| Formula | Case | Functional | Remark | Result |
|---|---|---|---|---|
| slab model of the orthorhombic Pca21 Hf$_{0.5}$Zr$_{0.5}$O$_{2}$ (001) surface (free-standing, 6 cation layers) | P along c, Hf/Zr alternating planes, 1×2, +P face capped with 2 OH⁻ and −P face with 2 H⁺, 1×Be_Hf and 1×V_O per 53 Å² cell, dopants in the centre layers | PBEsol on r2SCAN+rVV10 geometries | not checked against measurements; the doped film is only metastable; includes a rearrangement of a face | Be incorporation energy per Be (wurtzite BeO in, monoclinic HfO$_{2}$ out) 1.830 eV per Be |
| a free-standing (10-10) film of 6 cation layers cut from wurtzite (P63mc) ZnO | 2×1 cell, bare, doped with 1 Be for Zn per 34 Å² cell, dopants in the outermost cation layer | one-shot HSE06 on r2SCAN+rVV10 orbitals and geometries | not checked against measurements | solution energy (taking up wurtzite BeO and giving off wurtzite ZnO) 0.132 eV per Be |